{"formula": "4H-SiC", "sg": "P63mc", "case": "interstitial C next to interstitial N, 4H polytype, charge 0, spin 1/2, about C1 symmetry, nucleus: C with 1 N at 1.43 Å, 1 C at 1.50 Å and 2 Si at 1.84 to 1.85 Å, 1.5 Å from the atom with the most spin", "xc": "DD-PBE0 on HSE06 geometries", "remark": "this charge is never the stable one", "isotropic ¹³C hyperfine coupling constant [MHz]": -16.5, "dipolar part of the ¹³C hyperfine interaction, (A∥ − A_iso)/2 [MHz]": 5.74, "N↑ − N↓ in the atom's Voronoi cell [electrons]": 0.049}